PdCd2 in No. 164 by vdW-DF3-opt2 -> electronic density of states near the Fermi level (within about 0.2 eV) 0.363 states/eV per atom, mean Fermi velocity ⟨v_F⟩ 8.542 10⁵ m/s
K2Mg3GeP4 in No. 21 by PET-OMat-S (machine-learned potential) (remark: without LO-TO splitting) -> highest Γ-point phonon frequency 362 1/cm
MgYAu2Cd2 in No. 164 by HSE12 -> mean atomic volume 21.4 A^3/atom
ordered CdS0.75Se0.125Te0.125 in No. 160 by Stillinger-Weber (force field) -> mean atomic volume 26.2 A^3/atom
Nb2Mo4IrGa in No. 6 by DFT-LDA -> theoretical E_g 0.00 eV
Ruddlesden-Popper Ba2ZrO4 in I4/mmm by GLLB-SC -> theoretical E_g 5.92 eV
zinc-blende SiGe in F-43m, at 3 GPa by PET-OMAD-S (machine-learned potential) -> bulk modulus B_0 90 GPa
YInSSe in R3m by GGA-PBEsol -> bulk modulus B_0 38 GPa
InGaNAs in No. 6 by GGA-PBEsol -> unit-cell parameter a 6.490 Å, b lattice parameter 3.677 Å, unit cell dimension c 6.698 Å, volumetric mass density 6.032 g/cc, average distance from each atom to its closest neighbor 2.165 Å, conventional unit cell angle β 109.6 deg
Co2PdPt5 in No. 139, ε_[001] = +1.2%, uniaxial by HISS -> theoretical E_g 0.00 eV
SrCu2O2 in No. 141 by r2SCAN meta-GGA -> average distance from each atom to its closest neighbor 1.964 Å, unit-cell parameter a 5.456 Å, mean separation ⟨d⟩ between strontium and its 6 closest neighbors 2.637 Å [experimental value: a = 5.48 Å (single crystal, X-ray diffraction)]
CuCdAlTe3 in No. 8 by r2SCAN+D3(BJ)-ATM -> mean atomic volume 29.4 A^3/atom
In6As5N in No. 157 by GGA-PBEsol (remark: without LO-TO splitting) -> highest Γ-point phonon frequency 480 1/cm
ZrCuAl in No. 194 by vdW-DF3-opt1 -> E_form -0.39 eV per atom
ordered MgS0.4Se0.2Te0.4 in No. 8 by r2SCAN meta-GGA (remark: doubtful) -> hole conductivity effective mass (directional harmonic mean) 0.688 m_e
Ga4BAs5 in I-4m2 by GFN1-xTB (tight binding) -> mean atomic volume 21.6 A^3/atom
BaVF6 in No. 166 by r2SCAN meta-GGA (remark: doubtful) -> m_e* 7.85 m_e
ordered GaP0.5As0.5 in No. 156, +2.25% [11-20]/[1-100] shear strain by GGA-PBEsol -> strain energy 1.632 meV/atom, tangential stress 1.089 GPa
pyroxene-type BiGaO3 by PET-OMAD-S (machine-learned potential) -> mean atomic volume 13.8 A^3/atom
ordered In0.5Ga0.5SbSeTe2 in No. 6 by rVV10 (remark: doubtful: the cell and its end members may not have kept one structure) -> energy relative to the composition-weighted average of InSbSeTe2 and GaSbSeTe2 in their R3m forms 14.57 meV/atom
HfZrSnS6 in No. 8, under biaxial strain of +2% in the (001) plane by rVV10 -> frequency of the lowest Γ-point optical mode (negative values denote imaginary frequencies) 48.03 1/cm
MgLu3C in No. 221 by GGA-PBEsol -> electronic density of states near the Fermi level (within about 0.2 eV) 1.222 states/eV per atom, modulus of rigidity (Hill average) 40.69 GPa, polycrystalline Young's modulus (Hill) 103.6 GPa, C11 113.4 GPa, C12 57.71 GPa, C44 52.45 GPa
TaNb6Zn in Pm-3 by BLYP -> mean atomic volume 18.6 A^3/atom
TlBiF4 in No. 166 by r2SCANh -> theoretical minimum vertical band gap 5.075 eV